ZnMgSe$_2$ [No. 115], copper substitutional on magnesium, an ordered alloy by r²SCAN+rVV10 → nearest-neighbour distance d$_{NN}$ of Cu (neighbour: Se), charge +1 2.41 Å, Cu off-site displacement, q = +1 0.01 Å, nearest-neighbour distance d$_{NN}$ of Cu (neighbour: Se), charge 0 2.42 Å, Cu off-site displacement, q = 0 0.02 Å, nearest-neighbour distance d$_{NN}$ of Cu (neighbour: Se), charge -1 2.43 Å, Cu off-site displacement, q = -1 0.01 Å
corundum (Al$_2$O$_3$), lead substitutional on aluminum, net spin 1 μB at charge 0 and 0 μB at charge -1 by DD-r²SCAN (remark: such values missed their lab check) → emission FWHM at 0 K for electron capture in charge state 0 0.69 eV, luminescence band width at 0 K for capture of a hole by the defect with charge -1 0.65 eV
amorphous ZrO$_2$ film on amorphous Al$_2$O$_3$, O atom (bonded to 3 Al at 1.76 to 1.90 Å; 2.8 Å from the defect's centre; 2.7 Å into the amorphous Al2O3 from the interface) at an O vacancy (charge +2; 4.2 Å into the amorphous Al2O3 from the interface) in a stack by HSE06 ΔSCF (remark: atoms' shifts narrowly missed their lab check; one small model of the interface; includes a wider rearrangement of the stack) → ΔE$_B$(O 1s) relative to the same atom in the defect-free system 0.95 eV
O dangling bond (backed by three Hf) with added H near the interface of amorphous HfO2 on monolayer WS2, 1.5 Å into the amorphous HfO2 from interface 2 by HSE06+D3(BJ) (remark: one site in one model; a lower structure may be missing; not checked against measurements) → binding energy (positive if bound) relative to interstitial H 5.6 Å into the amorphous HfO2 (Fermi level at mid-gap of monolayer WS2) 0.45 eV, binding energy (positive if bound) relative to interstitial H 5.6 Å into the amorphous HfO2 (Fermi level at the CBM of monolayer WS2) 0.45 eV
amorphous oxide with a metal composition of In:Ga:Zn = 1:3:2, O atom (bonded to 2 Ga and 1 Zn; 3.83 Å from the defect) at an O vacancy with one H 3.9 Å away (charge -1; as H on metal; the missing O was bonded to 1 Ga and 3 Zn; the metals nearest to the vacant site are Ga at 1.6 Å, Zn at 1.6 Å, Ga at 2.0 Å, Ga at 3.2 Å and Ga at 3.3 Å) by HSE06 on r²SCAN geometries (remark: such values missed their lab check; a learned potential made the glass; it may ionize in a larger cell; metals trap two of the electrons, and in HSE06 such forms are almost never as stable as charge +1) → electric quadrupole coupling constant C_Q of the O-17 nucleus 5.05 MHz
amorphous In-Zn oxide (In:Zn = 1:3), O atom (bonded to 2 In and 1 Zn; 2.57 Å from the defect) at interstitial H (charge -1; as H on metal; nearest metals Zn at 1.7 Å, In at 1.9 Å, Zn at 2.2 Å, In at 2.5 Å and Zn at 2.9 Å) by LAK on r²SCAN geometries (remark: such values missed their lab check; a learned potential made the glass; usually not the lowest form at this charge) → electric quadrupole coupling constant C_Q of the O-17 nucleus -3.18 MHz
bixbyite Y$_2$O$_3$, hydrogen in an interstitial position adjacent to a nitrogen substitutional on oxygen, charge +1, spin 1/2, about C1 symmetry, nucleus: Y with 5 O at 2.19 to 2.34 Å, 1 N at 2.40 Å and 1 H at 2.66 Å, 2.4 Å from the atom with the most spin by DD-PBE0 on HSE06 geometries (remark: this charge is never the stable one; the isotropic part lacks core polarization) → ⁸⁹Y isotropic hyperfine coupling constant 5.00 MHz, ⁸⁹Y uniaxial hyperfine constant (A∥ − a$_{iso}$)/2 -0.89 MHz
wurtzite GaN, beryllium in an interstitial position adjacent to a magnesium substitutional on gallium, charge +1, Cs symmetry, local vibrational mode: the 5th highest of 8, in a phonon gap by r2SCAN → inclination to the c axis of the motion of the beryllium atom in the defect 35 deg
amorphous oxide with a metal composition of In:Ga:Zn = 4:1:1, In atom (bonded to 5 O; to 4 O without the defect; 2.48 Å from the defect) at an O vacancy holding two H (charge +2; as one H on metal and a hydroxyl; the missing O was bonded to 4 In; nearest metals In at 2.1 Å, In at 2.3 Å, In at 2.5 Å, In at 2.6 Å and Ga at 3.3 Å) by r2SCAN (remark: not checked against measurements; a learned potential made the glass; without the cell's charged background, about 0.2 eV higher per unit of positive charge; with the core hole its sign may differ) → initial-state ΔBE(In 1s) vs. the In mean in the defect-free film 0.40 eV, In 1s BE shift (initial state only, same atom, defective minus pristine) 0.31 eV
A-La$_2$O$_3$, hafnium substitutional on lanthanum adjacent to a hafnium substitutional on lanthanum, charge 0, on the O site with 4 La at 2.37 to 2.45 Å, atom: O with 2 Hf at 2.10 to 2.13 Å and 2 La at 2.48 to 2.49 Å, 2.1 Å from the defect by r2SCAN → net Bader charge on O in the ground state -1.38 e, Δq$_{Bader}$(O) relative to the pristine bulk -0.02 e
4H-SiC, phosphorus substitutional on silicon adjacent to a chlorine substitutional on carbon, 4H polytype, charge -1, spin 1/2, on the hexagonal site of C and the quasi-cubic site of Si, about C1 symmetry, nucleus: C with 4 Si at 1.88 to 1.90 Å, 4.42 Å from the atom with the most spin by r²SCAN on HSE06 geometries (remark: in a test radical the isotropic part was over 25% off the all-electron value) → isotropic ¹³C hyperfine coupling constant 25.8 MHz, axial component b of the carbon-13 hyperfine tensor (A∥ = a + 2b) 1.50 MHz
diamond cubic Si [Fd-3m], Zn on Si's site next to interstitial Cr, net spin 3 μB at charge +1 and 4 μB at charge 0 by HISS → ΔQ in the one-dimensional configuration coordinate diagram (+1/0) 1.42 amu^½ Å, peak atomic displacement for the +1/0 charge-state pair 0.09 Å
SiBr$_3$Cl adsorbed on the ScSi (010) face terminated by scandium and silicon (c axis shortest, b axis longest) by detailed balance with unit sticking on r²SCAN+rVV10//rev-vdW-DF2 (remark: the same calculation in rev-vdW-DF2 missed its lab check on binding energies) → log10 k$_{des}$(200 °C) in s⁻¹ -16.5, log10 k$_{des}$(300 °C) in s⁻¹ -10.9, log10 k$_{des}$(400 °C) in s⁻¹ -7.0
bare anatase TiO2(101), surface Ti atom (bonded to 5 O, and to O of the adsorbate; 0.7 Å below the adsorbate-free surface's top heavy atom) beside intact adsorbed acetic acid, coverage 0.86 per nm² by PBEsol ΔSCF on r²SCAN+rVV10 geometries (remark: less sure for a transition metal in a compound) → Ti 2p3/2 binding energy shift relative to the substrate peak 0.14 eV
gas-phase addition pathway from MoO$_2$Cl$_2$ + GeH$_4$ to Mo(GeH$_3$O)(OH)Cl$_2$ by ωB97X-D3(BJ) → internuclear distance R(H-Ge) of the ruptured bond in the reaction product 4.89 Å, BO_Mayer(H–Ge) of the broken bond in the product 0.00, distance between the newly bonded H and O atoms in the product 0.97 Å, Mayer bond order between the newly bonded H and O atoms in the product 0.94, distance between the newly bonded Ge and O atoms in the product 1.81 Å, Mayer bond order between the newly bonded Ge and O atoms in the product 0.83
the aqueous cleavage of the Si-O bond of Si(OH)2F-OSi(OH)3 (a cluster model of SiO2) by water, 4 further explicit waters, in pure water, associative path by ωB97M-V/C-PCM//B3LYP-D4 (remark: this method missed its lab check; the change with temperature is unreliable) → log10 of the per-bond transition state theory rate in s⁻¹ at 80 °C in pure H2O 2.5, log10 of the per-bond transition state theory rate in s⁻¹ at 160 °C in pure H2O 2.1